Computed values

When YPdAl$_{2}$ (space group Cmcm, No. 63) is calculated with r2SCAN, the yttrium 4d density of states at the Fermi energy per eV per yttrium atom is 0.74, the palladium 4d density of states at the Fermi energy per eV per palladium atom is 0.12 and the aluminum 3p density of states at the Fermi energy per eV per aluminum atom is 0.31.
When Au$_{6}$In$_{2}$Sb (space group P$\bar{3}$m1, No. 164) is calculated with r2SCAN, the gold 5d density of states at the Fermi energy per eV per gold atom is 0.097, the indium 5s density of states at the Fermi energy per eV per indium atom is 0.16, the indium 5p density of states at the Fermi energy per eV per indium atom is 0.32, the antimony 5s density of states at the Fermi energy per eV per antimony atom is 0.094 and the antimony 5p density of states at the Fermi energy per eV per antimony atom is 0.58.
We ran r2SCAN on CuSn$_{2}$ (space group I4/mcm, No. 140) and found that its copper 3d density of states at the Fermi energy per eV per copper atom is 0.10, its tin 5s density of states at the Fermi energy per eV per tin atom is 0.11 and its tin 5p density of states at the Fermi energy per eV per tin atom is 0.35.
When TiV$_{5}$Au$_{2}$ (space group P$\bar{4}$m2, No. 115) is calculated with r2SCAN, the titanium 3d density of states at the Fermi energy per eV per titanium atom is 0.55, the vanadium 3d density of states at the Fermi energy per eV per vanadium atom is 1.15 and the gold 5d density of states at the Fermi energy per eV per gold atom is 0.15.
When Pd$_{2}$Pt$_{3}$Al$_{3}$ (space group Immm, No. 71) is calculated with r2SCAN, the palladium 4d density of states at the Fermi energy per eV per palladium atom is 0.43, the platinum 5d density of states at the Fermi energy per eV per platinum atom is 0.21 and the aluminum 3p density of states at the Fermi energy per eV per aluminum atom is 0.22.
When Sr$_{4}$ZnGa (space group P$\bar{1}$, No. 2) is calculated with r2SCAN, the strontium 4d density of states at the Fermi energy per eV per strontium atom is 0.56, the zinc 3d density of states at the Fermi energy per eV per zinc atom is 0.004, the gallium 4s density of states at the Fermi energy per eV per gallium atom is 0.020 and the gallium 4p density of states at the Fermi energy per eV per gallium atom is 0.91.
We ran r2SCAN+rVV10 on Ca2Sc2Bi2As (space group I4/mmm) and found that its calcium 3d density of states at the Fermi energy per eV per calcium atom is 0.37, its scandium 3d density of states at the Fermi energy per eV per scandium atom is 1.60, its bismuth 6s density of states at the Fermi energy per eV per bismuth atom is 0.015, its bismuth 6p density of states at the Fermi energy per eV per bismuth atom is 0.060, its arsenic 4s density of states at the Fermi energy per eV per arsenic atom is 0.006 and its arsenic 4p density of states at the Fermi energy per eV per arsenic atom is 0.076.
We ran r2SCAN on Ag$_{14}$ZnSi (space group Amm2, No. 38) and found that its silver 4d density of states at the Fermi energy per eV per silver atom is 0.046, its zinc 3d density of states at the Fermi energy per eV per zinc atom is 0.007 and its silicon 3p density of states at the Fermi energy per eV per silicon atom is 0.61.
We ran r2SCAN on SmCuP2 (space group I4/mmm) and found that its samarium 5d density of states at the Fermi energy per eV per samarium atom is 0.13, its copper 3d density of states at the Fermi energy per eV per copper atom is 0.10 and its phosphorus 3p density of states at the Fermi energy per eV per phosphorus atom is 0.23.
We ran r2SCAN on MnPd$_{15}$Zn$_{4}$ (space group P4/mmm, No. 123) and found that its manganese 3d density of states at the Fermi energy per eV per manganese atom is 0.24, its palladium 4d density of states at the Fermi energy per eV per palladium atom is 1.07 and its zinc 3d density of states at the Fermi energy per eV per zinc atom is 0.016.
We ran r2SCAN on Sc5CuZn4 (space group P4/mmm) and found that its scandium 3d density of states at the Fermi energy per eV per scandium atom is 1.09, its copper 3d density of states at the Fermi energy per eV per copper atom is 0.11 and its zinc 3d density of states at the Fermi energy per eV per zinc atom is 0.020.
We ran r2SCAN on CrIrSe$_{4}$ (space group P2$_{1}$/c, No. 14) and found that its chromium 3d density of states at the Fermi energy per eV per chromium atom is 0.54, its iridium 5d density of states at the Fermi energy per eV per iridium atom is 0.41 and its selenium 4p density of states at the Fermi energy per eV per selenium atom is 0.29.
When Ba12RhPt5 (space group C2/m) is calculated with r2SCAN+rVV10, the barium 5d density of states at the Fermi energy per eV per barium atom is 0.39, the rhodium 4d density of states at the Fermi energy per eV per rhodium atom is 0.075 and the platinum 5d density of states at the Fermi energy per eV per platinum atom is 0.028.
We ran r2SCAN on Mg$_{7}$Pt$_{2}$Au$_{2}$ (space group Imm2, No. 44) and found that its platinum 5d density of states at the Fermi energy per eV per platinum atom is 0.12 and its gold 5d density of states at the Fermi energy per eV per gold atom is 0.036.
When ordered Hf$_{0.5}$Zr$_{2.5}$C$_{2}$ (space group C2/m, No. 12) is calculated with r2SCAN, the hafnium 5d density of states at the Fermi energy per eV per hafnium atom is 0.21, the zirconium 4d density of states at the Fermi energy per eV per zirconium atom is 0.66 and the carbon 2p density of states at the Fermi energy per eV per carbon atom is 0.097.
When HfNb$_{3}$Co$_{8}$ (space group P3m1, No. 156) is calculated with r2SCAN, the hafnium 5d density of states at the Fermi energy per eV per hafnium atom is 0.57, the niobium 4d density of states at the Fermi energy per eV per niobium atom is 0.79 and the cobalt 3d density of states at the Fermi energy per eV per cobalt atom is 0.68.
When CaNi6Zn6 (space group Immm) is calculated with r2SCAN, the calcium 3d density of states at the Fermi energy per eV per calcium atom is 0.33, the nickel 3d density of states at the Fermi energy per eV per nickel atom is 0.65 and the zinc 3d density of states at the Fermi energy per eV per zinc atom is 0.012.
When GdPd$_{3}$As$_{2}$ (space group C2/m, No. 12) is calculated with r2SCAN, the gadolinium 5d density of states at the Fermi energy per eV per gadolinium atom is 0.45, the gadolinium 4f density of states at the Fermi energy per eV per gadolinium atom is 0.058, the palladium 4d density of states at the Fermi energy per eV per palladium atom is 0.34, the arsenic 4s density of states at the Fermi energy per eV per arsenic atom is 0.030 and the arsenic 4p density of states at the Fermi energy per eV per arsenic atom is 0.41.
When SrPdAs$_{2}$ (space group Cmcm, No. 63) is calculated with r2SCAN, the strontium 4d density of states at the Fermi energy per eV per strontium atom is 0.15, the palladium 4d density of states at the Fermi energy per eV per palladium atom is 0.26, the arsenic 4s density of states at the Fermi energy per eV per arsenic atom is 0.031 and the arsenic 4p density of states at the Fermi energy per eV per arsenic atom is 0.35.
We ran r2SCAN on PuRhGa (space group P$\bar{6}$2m, No. 189) and found that its plutonium 6d density of states at the Fermi energy per eV per plutonium atom is 0.39, its plutonium 5f density of states at the Fermi energy per eV per plutonium atom is 1.91, its rhodium 4d density of states at the Fermi energy per eV per rhodium atom is 0.39, its gallium 4s density of states at the Fermi energy per eV per gallium atom is 0.031 and its gallium 4p density of states at the Fermi energy per eV per gallium atom is 0.37.
When Zr7In (space group Fm-3m) is calculated with r2SCAN, the zirconium 4d density of states at the Fermi energy per eV per zirconium atom is 1.21, the indium 5s density of states at the Fermi energy per eV per indium atom is 0.014 and the indium 5p density of states at the Fermi energy per eV per indium atom is 0.24.
When ordered Hf$_{0.25}$Zr$_{0.75}$Zn (space group P4/mmm, No. 123) is calculated with r2SCAN, the hafnium 5d density of states at the Fermi energy per eV per hafnium atom is 0.22, the zirconium 4d density of states at the Fermi energy per eV per zirconium atom is 0.27 and the zinc 3d density of states at the Fermi energy per eV per zinc atom is 0.004.
We ran r2SCAN on Sr$_{3}$TaO$_{6}$ (space group P2$_{1}$/c, No. 14) and found that its strontium 4d density of states at the Fermi energy per eV per strontium atom is 0.036, its tantalum 5d density of states at the Fermi energy per eV per tantalum atom is 0.013 and its oxygen 2p density of states at the Fermi energy per eV per oxygen atom is 0.55.
When Hf$_{2}$Ti$_{4}$Al$_{3}$N$_{3}$ (space group C2/c, No. 15) is calculated with r2SCAN, the hafnium 5d density of states at the Fermi energy per eV per hafnium atom is 0.49, the titanium 3d density of states at the Fermi energy per eV per titanium atom is 0.80, the aluminum 3p density of states at the Fermi energy per eV per aluminum atom is 0.13 and the nitrogen 2p density of states at the Fermi energy per eV per nitrogen atom is 0.055.
When Zr$_{2}$Ru$_{5}$Si$_{2}$Sb (space group P4/mbm, No. 127) is calculated with r2SCAN, the zirconium 4d density of states at the Fermi energy per eV per zirconium atom is 0.21, the ruthenium 4d density of states at the Fermi energy per eV per ruthenium atom is 0.42, the silicon 3p density of states at the Fermi energy per eV per silicon atom is 0.056, the antimony 5s density of states at the Fermi energy per eV per antimony atom is 0.10 and the antimony 5p density of states at the Fermi energy per eV per antimony atom is 0.15.
When Ag$_{2}$AlSn (space group P4/mmm, No. 123) is calculated with r2SCAN, the silver 4d density of states at the Fermi energy per eV per silver atom is 0.057, the aluminum 3p density of states at the Fermi energy per eV per aluminum atom is 0.35, the tin 5s density of states at the Fermi energy per eV per tin atom is 0.088 and the tin 5p density of states at the Fermi energy per eV per tin atom is 0.37.
When Y$_{6}$Ag$_{5}$Al (space group Cmmm, No. 65) is calculated with r2SCAN, the yttrium 4d density of states at the Fermi energy per eV per yttrium atom is 0.77, the silver 4d density of states at the Fermi energy per eV per silver atom is 0.052 and the aluminum 3p density of states at the Fermi energy per eV per aluminum atom is 0.55.
We ran r2SCAN on Pd$_{2}$Pt$_{8}$Cu (space group C2/m, No. 12) and found that its palladium 4d density of states at the Fermi energy per eV per palladium atom is 1.12, its platinum 5d density of states at the Fermi energy per eV per platinum atom is 1.25 and its copper 3d density of states at the Fermi energy per eV per copper atom is 0.46.
When ordered CuSb$_{0.5}$As$_{0.5}$ (space group Amm2, No. 38) is calculated with r2SCAN, the copper 3d density of states at the Fermi energy per eV per copper atom is 0.14, the antimony 5s density of states at the Fermi energy per eV per antimony atom is 0.050, the antimony 5p density of states at the Fermi energy per eV per antimony atom is 0.50, the arsenic 4s density of states at the Fermi energy per eV per arsenic atom is 0.043 and the arsenic 4p density of states at the Fermi energy per eV per arsenic atom is 0.43.
When Ca3In2Ga3 (space group Cmcm) is calculated with r2SCAN, the calcium 3d density of states at the Fermi energy per eV per calcium atom is 0.22, the indium 5s density of states at the Fermi energy per eV per indium atom is 0.023, the indium 5p density of states at the Fermi energy per eV per indium atom is 0.14, the gallium 4s density of states at the Fermi energy per eV per gallium atom is 0.023 and the gallium 4p density of states at the Fermi energy per eV per gallium atom is 0.28.
When MgPd$_{2}$Cu (space group I4/mmm, No. 139) is calculated with r2SCAN, the palladium 4d density of states at the Fermi energy per eV per palladium atom is 0.10 and the copper 3d density of states at the Fermi energy per eV per copper atom is 0.14.
We ran r2SCAN on CaRh$_{4}$In$_{3}$ (space group P4/mmm, No. 123) and found that its calcium 3d density of states at the Fermi energy per eV per calcium atom is 0.10, its rhodium 4d density of states at the Fermi energy per eV per rhodium atom is 0.19, its indium 5s density of states at the Fermi energy per eV per indium atom is 0.015 and its indium 5p density of states at the Fermi energy per eV per indium atom is 0.11.